r²SCAN predicts that rock salt indium arsenide has a plasma frequency of 6.86 eV, a Fermi velocity vF (rms) of 8.52 ×10⁵ m/s and a product of electrical resistivity ρ and carrier mean free path λ of 9.78 ×10⁻¹⁶ Ω m².

r²SCAN predicts that Zr5Nb2 (space group I4/mmm) has a reflectance at a wavelength of 450 nm of 53 %, a reflectance at a wavelength of 550 nm of 52 %, a reflectance at a wavelength of 633 nm of 59 % and a reflectance at a wavelength of 650 nm of 61 %.